optB88-vdW gives chromium gallium carbide MAX phase a density of states within about 0.2 eV of the Fermi level of 0.835 states/eV per atom.

DFT (LDA) predicts that CaPb2 in R-3m has a density of states within about 0.2 eV of the Fermi level of 0.209 states/eV per atom, a mean Fermi velocity of 5.186 10⁵ m/s, a shear modulus (Hill average) of 21.73 GPa, a Young's modulus (Hill average) of 55.01 GPa, an elastic constant C11 of 61.95 GPa and an elastic constant C12 of 25.91 GPa.

DFT (LDA) gives chromium palladium telluride (Cr2PdTe6) in P-31m, No. 162 (under 4 GPa pressure) a density of states within about 0.2 eV of the Fermi level of 0.429 states/eV per atom, a spin polarisation near the Fermi level of 39.03 % and a largest spin moment on one atom of 2.507 μB.

DFT-HSE06 predicts that CuHgGe2P3As in P1 has a density of states within about 0.2 eV of the Fermi level of 0.380 states/eV per atom.